DFT results

| formula | space group | case | method | remark | result | lab value |
|---|---|---|---|---|---|---|
| RbCsAg2Au2P2 | C2 | - | r2SCAN | doubtful | static permittivity 13.3 | - |
| Sc2FeRuIn2 | Amm2 | under uniaxial strain of +3.6% in the [100] direction, other dimensions fixed | MACE-MPA-0 (machine-learned potential) | - | lowest optical phonon at the zone centre (negative if imaginary) 72.12 cm⁻¹ | - |
| Mg5SeTe4 | I-4m2 | -2% (001) biaxial strain | PBEsol+D3 | - | energy relative to the unstrained cell 2.941 meV/atom; mean in-plane stress, positive in tension -0.752 GPa | - |
| Hf3TiRh4Bi4 | P-43m | - | EV93 | - | calculated band gap 0.77 eV | - |
| VPd2Au | P4/mmm | under uniaxial strain of +1.5% in the [100] direction | r2SCAN | - | lowest optical phonon at the zone centre (negative if imaginary) 71.17 cm⁻¹ | - |
| Zr4MgSn | I422 | at the lattice parameters of Zr4AlSn | PBEsol | - | resistivity at 300 K 84.9 μΩ cm | - |
| ZrGe2C3 | Imm2 | - | LDA | - | calculated smallest direct gap 0.806 eV | - |
| InGaAsSb | R3m | - | HISS | - | calculated band gap 0.00 eV | - |
| NaLiCdO2 | P3m1 | -1.5% biaxial strain in the (11-20) plane | TM | - | calculated band gap 1.02 eV | - |
| K5RbAu4BrCl | Imm2 | - | PBEsol+D3 | - | energy of formation -0.71 eV per atom | - |
| KAuO2 | C2/m | - | PBEsol | doubtful: two programs disagree under PBEsol | refractive index at 193 nm 1.611 | - |
| BaAgP | P-6m2 | under uniaxial strain of -3% in the [0001] direction | HSE06 | - | lattice constant a 4.487 Å; lattice constant c 4.414 Å; density 5.959 g/cm³; mean distance to the nearest neighbour 2.861 Å; shortest distance from P to its first shell of neighbours 2.591 Å; longest distance from P to its first shell of neighbours 2.591 Å | - |
| chalcopyrite ZnGeP2 | I-42d | -1.5% (001) biaxial strain | PBEsol | - | static permittivity 13.7 | unstrained ZnGeP2 (chalcopyrite, I-42d): static permittivity = 11.48 |
| B3N2P | P3m1 | - | GFN1-xTB (tight binding) | - | calculated smallest direct gap 2.123 eV | - |
| La2InFeO6 | R-3 | - | r2SCAN | not the ground state; without LO-TO splitting | top optical phonon 662 cm⁻¹ | - |
| InGa3P3Sb | R3m | +1% biaxial strain parallel to (0001), zero out-of-plane strain | r2SCAN+SOC | - | energy relative to the unstrained cell 2.477 meV/atom; mean in-plane stress, positive in tension 1.635 GPa | - |